Simulation summary

[r²SCAN+D4] Br4HgLi2 (I-42m, no. 121), neutral Li-on-Hg antisite defect, 35-atom host supercell, chemical potentials taken from the elemental phases: formation energy = -0.70 eV
[r²SCAN+rVV10] ScPtNiSn (F-43m), neutral Sn vacancy, 32-atom cell, from the pure elements (remark: doubtful: it includes the strain energy of another functional's geometry): formation energy = 2.87 eV
[vdW-DF3-opt1] Mo3Se5Te3W (Pm, no. 6), neutral Mo vacancy (site 2 of 3), 24-atom host supercell, chemical potentials taken from the elemental phases (remark: doubtful: it includes the strain energy of another functional's geometry): formation energy = 3.64 eV
[GGA-PBEsol] Pd3InAs (P1), neutral In vacancy (site 1 of 2), 30-atom cell, from the pure elements: formation energy = 1.98 eV
[GGA-PBEsol] GaPtZr (P6_3/mmc, no. 194), neutral Pt vacancy, 36-atom host supercell, chemical potentials taken from the elemental phases: formation energy = 2.57 eV
[GGA-PBEsol] TaCuGaAl (Pmmm), neutral Ga-on-Cu antisite, 32-atom cell, from the pure elements: formation energy = 0.27 eV
[PET-MAD-S 1.6 (machine-learned potential)] Pb5S2Se2Te (Cm, no. 8), neutral S-on-Se antisite defect (site 2 of 2), 30-atom host supercell, chemical potentials taken from the elemental phases: formation energy = 0.00 eV
[MACE-MPA-0 (machine-learned potential)] Pd14ScV (P4/mmm, no. 123), neutral Sc-on-Pd antisite defect (site 3 of 5), 32-atom host supercell, chemical potentials taken from the elemental phases: formation energy = -3.12 eV
[r²SCAN+D3(BJ)] Ba2InLuSe5 (P2_1, no. 4), neutral Lu-on-Ba antisite defect (site 2 of 2), 36-atom host supercell, chemical potentials taken from the elemental phases: formation energy = 2.08 eV
[HSE] In5Sc3 (Cmmm, no. 65), neutral Sc-on-In antisite defect (site 3 of 3), 32-atom supercell, Sc-rich conditions (remark: doubtful: it includes the strain energy of another functional's geometry): formation energy = -0.36 eV
[GGA-PBEsol] Ru4Pt3 (I4/mmm), neutral Pt-on-Ru antisite (site 2 of 2), 35-atom cell, Ru-rich: formation energy = 0.03 eV
[GAM] cobalt metagermanate (C2/c, no. 15), neutral O vacancy (site 2 of 3), 40-atom host supercell, chemical potentials taken from the elemental phases (remark: doubtful: it includes the strain energy of another functional's geometry): formation energy = 2.86 eV
[MACE-MPA-0+D3(BJ) (machine-learned potential)] GaN6Sc2Y3 (Cm, no. 8), neutral Sc-on-Y antisite defect (site 2 of 3), 36-atom host supercell, chemical potentials taken from the elemental phases: formation energy = -0.31 eV
[MACE-MPA-0 (machine-learned potential)] AsAu2PSr2 (P-6m2, no. 187), neutral Li interstitial defect, 24-atom host supercell, chemical potentials taken from the elemental phases: formation energy = 1.02 eV
[GGA-PBEsol] Ca3O12Sn4Sr (Pm, no. 6), neutral O vacancy (site 3 of 8), 40-atom host supercell, chemical potentials taken from the elemental phases: formation energy = 4.32 eV
[HSE] In5Ga3As8 (Pm), neutral Ga vacancy (site 1 of 3), 32-atom cell, from the pure elements (remark: doubtful: it includes the strain energy of another functional's geometry): formation energy = 4.16 eV
[r²SCAN+rVV10] BFeNi (Pmma, no. 51), neutral Fe vacancy (11-fold site), 36-atom host supercell, chemical potentials taken from the elemental phases (remark: doubtful: it includes the strain energy of another functional's geometry): formation energy = 1.70 eV
[GGA-PBEsol] As2Sc6Se3Si (C2/m, no. 12), neutral Se vacancy (site 2 of 2), 36-atom host supercell, chemical potentials taken from the elemental phases: formation energy = 4.00 eV
[optB88-vdW] Zr3Pt2AuAl3 (P31m), neutral Au vacancy, 54-atom cell, from the pure elements (remark: doubtful: it includes the strain energy of another functional's geometry): formation energy = 2.43 eV
[r²SCAN+rVV10] half-Heusler CoGeV, neutral Ge-on-vanadium antisite defect, 24-atom host supercell, chemical potentials taken from the elemental phases: formation energy = 1.79 eV
[HSE] Sc3PdO (Cmcm), neutral Sc vacancy (15-fold site), 30-atom cell, from the pure elements (remark: doubtful: it includes the strain energy of another functional's geometry): formation energy = 2.06 eV
[r²SCAN+D3(BJ)] HS2Sb (P-1, no. 2), neutral Sb-on-S antisite defect (next to 1 H), 32-atom host supercell, chemical potentials taken from the elemental phases: formation energy = 2.14 eV
[r²SCAN] As2CuMn2O8 (P-1, no. 2), neutral O vacancy (site 4 of 4), 26-atom host supercell, chemical potentials taken from the elemental phases: formation energy = 2.70 eV
[DFT-LDA] Mg2Te7Zn5 (Imm2, no. 44), neutral Mg-on-Te antisite defect (site 4 of 4), 28-atom host supercell, chemical potentials taken from the elemental phases (remark: doubtful: it includes the strain energy of another functional's geometry): formation energy = 3.45 eV
[GGA-PBEsol] AsS3Sc4 (I4/mmm, no. 139), neutral S vacancy (site 1 of 2), 32-atom host supercell, chemical potentials taken from the elemental phases: formation energy = 4.15 eV
[r²SCAN] Al3Cu2Ir2Ni (Cmm2, no. 35), neutral Cu vacancy, 32-atom host supercell, chemical potentials taken from the elemental phases: formation energy = 1.05 eV
[GGA-PBEsol] Au4Pt (I4/m, no. 87), neutral Au vacancy, 30-atom supercell, Pt-rich conditions: formation energy = 0.97 eV
[r²SCAN+D3(BJ)-ATM] Cd5ZnS2Se4 (Cm), neutral Zn interstitial, 36-atom cell, from the pure elements: formation energy = 2.17 eV
[PET-MAD-S 1.6 (machine-learned potential)] Ag6CaLa2 (P6/mmm, no. 191), neutral Ag interstitial, 27-atom host supercell, chemical potentials taken from the elemental phases: formation energy = 0.41 eV
[rVV10] N2NiS2 (C2/m, no. 12), neutral Ni vacancy, 35-atom host supercell, chemical potentials taken from the elemental phases: formation energy = 2.53 eV
[vdW-DF2] Al2AsIn2Sb3 (P1, no. 1), neutral Sb-on-As antisite defect, 32-atom host supercell, chemical potentials taken from the elemental phases (remark: doubtful: it includes the strain energy of another functional's geometry): formation energy = 0.65 eV
[PBEsol+D3(BJ)] K2Na2SSe (P4mm, no. 99), neutral H interstitial defect, 24-atom host supercell, chemical potentials taken from the elemental phases (remark: doubtful: it includes the strain energy of another functional's geometry): formation energy = 1.66 eV